Computed values

Task: estimate the r2SCAN with half a core hole result for an O atom (neighbours Ga at 1.85 Å (which has 4 O), Ga at 1.90 Å (4 O), In at 2.16 Å (6 O)) in amorphous InGaZnO4 of low density (5.53 g/cm³) (defect-free, quenched sample 2, 1 eV broadening, energy scale calibrated to ZnO's measured peak) (remark: such values missed their lab check; a learned potential made the glass).
Answer: O K-edge XANES onset energy at σ = 0.25 Mb 532.67 eV, E_centroid (O K-edge XAS, 528–548 eV) 538.89 eV, O K-edge XAS peak position (1st of 4 peaks) 534.9 eV, energy of the 2nd of 4 maxima in the oxygen K-edge X-ray absorption spectrum 536.6 eV, energy position of peak 3 of 4 in the O K-edge absorption spectrum 539.4 eV and location of the 4th of 4 maxima in the O K-edge absorption cross-section 544.4 eV